Calculated properties

Formula, System, Functional, Remark, Adsorption energy ΔE_ads (exothermic negative) [eV]
HI(ads) on Ru(0001) with an initial acetylacetonate coverage of 2.5 per nm², "1.59 nm² cell, acac: acetylacetonate", RPBE//rev-vdW-DF2, "the same calculation in rev-vdW-DF2 missed its lab check on clean surfaces; an adsorbed state may be short-lived; only a state on top of the layer, and a chemisorbed one may have been missed", -0.10